Simulation summary

monoclinic HfZrSe4 (C2/m, no. 12), sheet, number of layers: 1
functional: GLLB-SC
calculated E_g (direct): 1.137 eV